Simulation summary

## unsupported ultrathin film of alpha-phase Ga2O3 (corundum, R-3c) consisting of 6 cation layers parallel to (11-20), Miller indices referred to a 5.0 × 5.0 × 13.4 Å cell, 4 H2O adsorbed per 39 Å² surface cell on each side
LDA on r2SCAN+rVV10 geometries results
remark: not checked against measurements
energy relative to the bulk β (C2/m) phase and free H2O at 0 K: -210.4 meV per cation
energy of the crystal that it was cut from relative to the bulk β (C2/m) phase: -6.1 meV per cation